With rev-vdW-DF2, we obtain for the band of the free N-H stretch of hydrogen-bonded NH2 bonded to Ga (one mode per cell) at the reacting site after the step N-H* + HfCl4 → N-HfCl3* + HCl on GaN(10-10), with one NH2 on each top Ga and one H on each top N (1.0 nm² cell) (remark: the product may have lower forms) a harmonic frequency of 3404 cm-1. Calculations on an O atom (bonded to C, and to Ti of the surface) of intact adsorbed MeCHO on hydroxylated anatase TiO2 (001) facet with 4.7 singly coordinated OH groups per nm² (at a coverage of 0.78/nm²) with r2SCAN on r2SCAN+rVV10 geometries (remark: the real surface's full reconstruction is left out; at best metastable, as a reacted form is lower; less sure, as electrons probably drifted into a level that the hole pulls down) yield a q_Bader(O) with the core hole (hole charge included) of -0.70 e and a Bader electron gain ΔN of the adsorbate in response to core ionization (overestimates the transferred charge) of 0.20. Calculations on the Cr_{Ta} defect in Ta2N in P-31m, trigonal with PBEsol on r2SCAN geometries yield a Cr magnetic moment of 1.43 μ_B. With r2SCAN on r2SCAN+rVV10 geometries, we obtain for an Al atom (in C4H10AlO3; bonded to 2 C and O, and to 2 O of the surface) of the adsorbed product of the step O-AlEt2* + O3 → O-AlEt(CH2CH2-OOOH)* (earlier: AlEt3 monomer binds at O-H and loses Et as C2H6) on hydroxylated α-Al2O3(0001) surface with 15.3 bridging OH groups per nm² (at a coverage of 0.73/nm²) (remark: the product may have lower forms) a ground-state q_Bader(Al) of 2.39 e, a q_Bader(Al) with the core hole (hole charge included) of 2.56 e and a Bader electron gain ΔN of the adsorbate in response to core ionization (overestimates the transferred charge) of 0.26. Calculations on the reaction P2(g) → P2* (adsorption of a growth species) on clean GaAs(001)-c(4×4)α (1.28 nm² cell) with r2SCAN+rVV10 (remark: not checked against measurements) yield an adsorption energy E_ad (more negative means stronger binding) of -1.22 eV. With LAK with a full core hole on r2SCAN geometries, we obtain for an O atom (neighbours Ga at 1.83 Å (which has 4 O), Zn at 1.92 Å (4 O), In at 2.07 Å (5 O)) in amorphous mixed oxide of indium, gallium and zinc in the atomic proportions 2:2:1 (quenched structure 7, no defects, broadening of 1 eV, energy axis shifted so the ZnO peak matches experiment) (remark: such values missed their lab check; a learned potential made the glass) a X-ray absorption onset E_onset at the O K edge (0.25 Mb criterion) of 531.95 eV, a centroid energy of the O K-edge absorption spectrum between 528 and 548 eV of 538.56 eV, a location of the 1st of 2 maxima in the O K-edge absorption cross-section of 536.9 eV and an absorption peak position E_peak at the O K edge (peak 2 of 2) of 542.4 eV. With HISS, we obtain for O interstitial near the interfaces of ZrO2 on SiO2 on Si(001) (1.5 Å into the amorphous SiO2 from interface 3, the second interface of SiO2 with ZrO2, bonded to 1 O + 1 Si at charge 0, bonded to 2 Si at charge -2, Fermi level at the VBM of Si, against O2 molecules) (remark: one site in one model; not converged with the cell's size; not checked against measurements) a defect formation energy in charge state -1 of 0.96 eV and a defect formation energy in charge state -2 of -0.30 eV. Calculations on an additional W atom in organosilicate glass (SiCOH) containing one CH3 group for every three Si (cell average, taking the minimum-energy configuration from each cell) with r2SCAN (remark: not checked against measurements; the glass is a bond-switching model) yield an ε(2+/1+) − E_v of 1.72 eV and an ε(1+/0) − E_v of 2.61 eV.